Calculated properties

[PBEsol on HSE06 geometries] wurtzite AlN (P63mc), (Hf_{Al} + Be_{Al}) complex, charge -1, spin 1/2, about C1 symmetry, nucleus: Al with 4 N at 1.87 to 1.92 Å, 2.97 Å from the atom with the most spin (remark: the isotropic part lacks core polarization): a_iso(²⁷Al) = 13.6 MHz, b(²⁷Al) = (A∥ − A_iso)/2 = 5.24 MHz